DFT results

Formula & Symmetry & Method & Result \\
\hline
silver sulfide (AgS2) & Pa-3, cubic & PET-OMAD-S (machine-learned potential) & longitudinal speed of sound in a polycrystal 4.152 km/s; transverse speed of sound in a polycrystal 1.685 km/s; elastic Debye temperature 213.1 K \\
RbKNa2MgZn3P4 & Cm, monoclinic & GGA-PBEsol & shear modulus (Hill average) 18.73 GPa; Young's modulus (Hill average) 46.18 GPa; highest zone-centre vibration of the computed cell 343.9 cm⁻¹; energy of mixing from K2Na2MgZn3P4 and Rb2Na2MgZn3P4 in the Fmm2 structure 2.486 meV/atom; Poisson's ratio (Hill average) 0.233; longitudinal speed of sound in a polycrystal 4.075 km/s \\